DFT results

## Y2PdGe3 (space group P6/mmm)
r²SCAN results
average QTAIM atomic volume of Y: 16.2 Å3
average QTAIM atomic volume of Pd: 23.6 Å3
average QTAIM atomic volume of Ge: 22.6 Å3